With MACE-MPA-0 (machine-learned potential), we obtain for Ge incorporated on the Al sublattice (9-fold site) in Al₁₆Rh₇Ti₆ in Fm3̄m, #225 (1 in 16) a substitutional energy of 0.24 eV.
Calculations on Mn incorporated on the Ir sublattice (site 1 of 2) in IrTa in Pmma, #51 (1 in 12) with optB86b-vdW (remark: doubtful: it includes the strain energy of another functional's geometry) yield a substitutional energy of 1.55 eV.
With MACE-MPA-0 (machine-learned potential), we obtain for Ni incorporated on the Cr sublattice in Mn₄CrW in F4̄3m, #216 (1 in 4) a substitutional energy of 0.26 eV.
Calculations on Li substituting for Ni in NiCuSn2 in Pmma (1 in 8) with GAM (remark: doubtful: it includes the strain energy of another functional's geometry) yield a substitutional energy of 0.15 eV.
Calculations on P incorporated on the Te sublattice in BiLaTe in P4/nmm, #129 (1 in 8) with DFT-PBEsol yield a substitutional energy of 1.57 eV.
With DFT-HSE06, we obtain for La substituting for Sr in Sr2PdIn2Sn4 in I4/mmm (1 in 8) a substitutional energy of -0.69 eV.
Calculations on Sn incorporated on the Al sublattice in AlMn₂Ti in Fm3̄m, #225 (1 in 8) with rMS-RPBEl (remark: doubtful: it includes the strain energy of another functional's geometry) yield a substitutional energy of 0.63 eV.
With DFT-HSE06, we obtain for Nb incorporated on the Ti sublattice in Ag₃Ti₃S₈ in R3̄m, #166 (1 in 6) a substitutional energy of 0.83 eV.
With DFT-r2SCAN, we obtain for S incorporated on the As sublattice (site 1 of 3) in Ga₇BAs₄Sb₄ in Amm2, #38 (1 in 8) a substitutional energy of 0.39 eV.
Calculations on a substitutional Zr impurity in fcc Rh (1 in 27) with PET-MAD-S 1.6 (machine-learned potential) yield a substitutional energy of -2.50 eV.
Calculations on Pb incorporated on the Ga sublattice (site 2 of 3) in Ga₄PdPt₃Ba₂ in C222, #21 (1 in 12) with DFT-HSE06 yield a substitutional energy of 0.72 eV.
Calculations on Pt incorporated on the Cr sublattice (6-fold site) in C14 Cr₂Ti in P6₃/mmc, #194 (1 in 24) with DFT-r2SCAN yield a substitutional energy of -1.75 eV.